Computed values

We ran WC on the calcium tin lead selenide Ca₃Sn₂PbSe₆ in C2/m (remark: doubtful: it includes the strain energy of another functional's geometry) and found that its energy of mixing from CaPbSe2 and CaSnSe2 in the P4/mmm structure is 0.520 meV/atom.